{"compound": "BaSr₂GaO₄F", "space_group": "I4/mcm", "method": "DFT (LDA)", "calculated band gap [eV]": 3.9}
{"compound": "Sn₄CGe₃", "space_group": "P3m1", "system": "+5.4% shear strain between [0001] and [1-100]", "method": "DFT-r2SCAN", "calculated band gap [eV]": 0.0}
{"compound": "Rb₂I₃BrF₂", "space_group": "Pmm2", "method": "DFT-HSE06", "calculated band gap [eV]": 2.2}
{"compound": "Rh₃Co", "space_group": "Pm3̄m", "method": "PBEsol+SOC", "calculated band gap [eV]": 0.0}
{"compound": "Mg₂AgAlTe₄", "space_group": "I4̄2m", "system": "-1% biaxial strain in the (100) plane", "method": "DFT (LDA)", "calculated band gap [eV]": 1.6}
{"compound": "CaAgBi", "space_group": "P63mc", "system": "at 4 GPa", "method": "DFT (LDA)", "calculated band gap [eV]": 0.0}
{"compound": "Bi₄SeS₂", "space_group": "R3̄m", "method": "DFT (LDA)", "calculated band gap [eV]": 0.0}
{"compound": "YUO4", "space_group": "P4/mmm", "system": "+0.8% biaxial strain in the (001) plane", "method": "DFT-HSE06", "remark": "doubtful", "calculated band gap [eV]": 0.0}
{"compound": "PtS", "space_group": "P42/mmc", "system": "+1.5% biaxial strain in the (001) plane", "method": "GW (G0W0@PBE)", "calculated band gap [eV]": 1.2, "lab value": "unstrained PtS (P42/mmc): optical gap = 0.8 eV (300 K, direct)"}
{"compound": "BaTl2O4", "space_group": "Cmcm", "method": "DFT-HSE06", "calculated band gap [eV]": 0.9}
{"compound": "DyFe₃B₂", "space_group": "P6/mmm", "method": "DFT-HSE06", "calculated band gap [eV]": 0.0}
{"compound": "Cd₂Zn₃Se₅", "space_group": "I4̄m2", "system": "+2.4% biaxial strain in the (001) plane", "method": "RS-DDH", "calculated band gap [eV]": 1.8}
{"compound": "Cd₅SSeTe₃", "space_group": "R3m", "system": "+4.5% biaxial strain in the (0001) plane", "method": "DFT-HSE06", "calculated band gap [eV]": 1.1}
{"compound": "UBiTe", "space_group": "P4/nmm", "system": "+2% biaxial strain in the (001) plane", "method": "DFT-HSE06", "calculated band gap [eV]": 0.0}
{"compound": "MoSeTe", "space_group": "P3m1", "system": "on the lattice of MnSeTe", "method": "DFT-HSE06", "calculated band gap [eV]": 0.0}
{"compound": "CS2", "space_group": "P42/mnm", "system": "at 6 GPa", "method": "HSE06+D3", "calculated band gap [eV]": 2.6}
{"compound": "Sn₅Se₂I₆", "space_group": "C2/m", "method": "DFT (LDA)", "calculated band gap [eV]": 1.2}
{"compound": "Sn3Zn3Se5Te", "space_group": "P3m1", "method": "M06-SX", "calculated band gap [eV]": 0.0}
{"compound": "Ti2WRu3Si3", "space_group": "Amm2", "method": "OFR2", "calculated band gap [eV]": 0.0}
{"compound": "Cu₉In₂Ge", "space_group": "P4/mmm", "system": "-1% biaxial strain in the (110) plane", "method": "HISS+SOC", "calculated band gap [eV]": 0.0}
{"compound": "CaMgTi₄O₁₀", "space_group": "Amm2", "system": "+0.5% uniaxial strain along [001]", "method": "DFT-HSE06", "calculated band gap [eV]": 4.7}
{"compound": "MnFePd2Ni4", "space_group": "P4/mmm", "system": "+1% biaxial strain in the (001) plane", "method": "DFT-PBEsol", "calculated band gap [eV]": 0.0}
{"compound": "Ba₄Hf₃Se₁₀", "space_group": "I4/mmm", "method": "GW (G0W0@r²SCAN)", "calculated band gap [eV]": 1.0}
{"compound": "trirutile Ta₂VO₆", "system": "+3% biaxial strain in the (001) plane, other dimensions held", "method": "r²SCANh", "remark": "not the ground state", "calculated band gap [eV]": 1.3}